Computed values

| compound | system | functional | remark | result |
|---|---|---|---|---|
| clean TiN(100) surface with an adsorbed Ti_6 cluster | lowest-energy structure found, unreacted with the surface | RPBE | the same calculation in r2SCAN+rVV10 missed its lab check; a larger cell may hold a lower, longer shape; its magnetic state differs between methods | per-atom dissociation energy of the supported cluster into isolated adatoms 1.42 eV; dissociation energy for loss of one atom as an isolated adatom 2.05 eV; ΔE per atom relative to bulk metal 0.94 eV; energy released per atom on forming the adsorbed cluster from free gas-phase atoms (positive if exothermic) 3.88 eV; E_4 + E_2 − E_N (adsorbed clusters, N the total number of atoms) 1.87 eV; E_3 + E_3 − E_N (adsorbed clusters, N the total number of atoms) 2.91 eV |
| Ni_3 adsorbed on F-covered α-cristobalite SiO2(101) (4.9 F/nm²) | lowest-energy structure found, unreacted with the surface | PBEsol | the same calculation in r2SCAN+rVV10 missed its lab check; an atom lies within the surface; includes the cost of raising sunken adatoms to the surface; rests on an intact structure that is metastable against reacting with the surface | per-atom dissociation energy of the supported cluster into isolated adatoms 0.90 eV; dissociation energy for loss of one atom as an isolated adatom 2.20 eV |
| Ti_6 on clean Si(100)-p(2×2) with buckled dimers | lowest-energy structure found, unreacted with the surface | r²SCAN+rVV10 | this method missed its lab check; an atom lies within the surface; a larger cell may hold a lower, longer shape; rests on an intact structure that is metastable against reacting with the surface; the program warned about an electronic state; the flat form isn't level | per-atom dissociation energy of the supported cluster into isolated adatoms -0.15 eV; dissociation energy for loss of one atom as an isolated adatom -0.15 eV; ΔE per atom relative to bulk metal -0.06 eV; energy released per atom on forming the adsorbed cluster from free gas-phase atoms (positive if exothermic) 4.94 eV; E_4 + E_2 − E_N (adsorbed clusters, N the total number of atoms) 0.40 eV; E_3 + E_3 − E_N (adsorbed clusters, N the total number of atoms) 0.92 eV |